Formula & Space group & Case & Method & Remark & Result \\
\hline
K$_{2}$CuIrH$_{6}$(11$\bar{2}$0) & P$\bar{3}$m1 & 11.3 Å film & HSEsol & - & calculated bandgap energy 2.8 eV \\
Ru$_{5}$Pt$_{3}$Al$_{8}$ & Pm$\bar{3}$m & - & PET-OMat-S (machine-learned potential) & - & volume 14 Å³ per atom \\
Nb$_{2}$VWC$_{3}$ & R3m & - & HSE06 hybrid DFT & doubtful: it includes the strain energy of another functional's geometry & formation energy from the elements -0.4 eV per atom \\
Ta2W3S9Se & R3m & neutral W vacancy (site 1 of 3), 45-atom cell, from the pure elements & rVV10 & - & defect formation energy 4.5 eV \\
Ni3Si4 & C2/m & - & MS-PBEl & - & calculated bandgap energy 0.0 eV \\
YFeSi(100) & P4/nmm & 6.0 Å film & DFT (PBEsol) & - & nearest-neighbor distance averaged over all atoms 2.421 Å; slab thickness d between the centres of the outermost atoms 4.184 Å; min. internuclear distance 2.250 Å \\
Ag12CuIn3 & P4/mmm & neutral In interstitial, 32-atom cell, from the pure elements & HSE06 hybrid DFT & doubtful: it includes the strain energy of another functional's geometry & defect formation energy 3.4 eV \\
Li$_{2}$CdTl(110) & F$\bar{4}$3m & 7.1 Å film & DFT-LDA & - & DOS within ~0.2 eV of E$_{F}$ 0.388 states/eV per atom \\